Calculated properties

Task: estimate the PBEsol result for ordered Hf0.5Zr0.5N (C2/m, #12) (chemically ordered, C2/m).
Answer: computed band gap 0.00 eV